First-principles data

With PBE0-D3(BJ) on r2SCAN+rVV10 geometries, we obtain for the reaction Si-CH3 + HF → Si-F + CH4 of one molecule with one Si-CH3 bond in methyl-terminated OSG (SiCOH) with Me/Si = 1.0 (Si22C22O33H66 cell) (at one 1.85 Å bond picked for a low transition state, with the attacked Si bonded to 2 O and 2 C, and the leaving C to 3 H and 1 Si at angles of 111°, 111° and 113° to the bond) (remark: barely checked against measurements; the glass is a bond-switching model; probably about 0.2 eV too low, to judge by coupled cluster on molecules) a barrier height ΔE‡ relative to the infinitely separated molecule and glass of 1.41 eV and an activation energy Ea from the lowest-energy pre-reaction state at the bond of 1.83 eV.